Simulation summary

Formula & Space group & Case & Method & Remark & Electron work function [eV] \\
\hline
1T-PtSe2 & P-3m1 & sheet, 3 layers & PBE+D3(BJ) & - & 4.66 \\
AgCl & - & (001) film, about 11 Å thick, with Au for the outermost Ag & DFT (LDA) & - & 5.64 \\
(11-20)-oriented RuMo surface & P-6m2 & 8.2 Å film & DFT-PBEsol & - & 4.25 \\
(110)-oriented SnIn surface & P4/mmm & 4.7 Å film & DFT (LDA) & - & 4.34 \\
rock-salt InN & Fm-3m & (001) surface, 4.7 Å film & DFT-PBEsol & doubtful & 4.26 \\
NbWS2Se2 & - & As substituting for Se (next to 2 Nb and 1 W) in a sheet, under +1.6% of biaxial strain in its plane, 25% As & SCAN & doubtful & 5.68 \\
SnTiS2Se2 & Pm & two-dimensional (2D) nanosheet, 4 layers & PBE+D3(BJ) & doubtful & 5.92 \\
(100)-oriented Fe4Cr surface & C2/m & 11.4 Å film & DFT-PBEsol & - & 4.20 \\
Sr & - & film, in (10-10) orientation,, about 11 Å thick, with Ba for the outermost Sr & hybrid DFT (HSE06) & - & 2.33 \\
CuSnO2 & P4mm & two-dimensional (2D) nanosheet, 2 layers & PBE+D3(BJ) & - & 5.12 \\
(11-20)-oriented HfSi surface & P6_3/mmc & 5.6 Å film & DFT-PBEsol & - & 4.22 \\
CoCu & P-6m2 & (11-20) surface, 3.7 Å film & DFT (r2SCAN) & - & 4.41 \\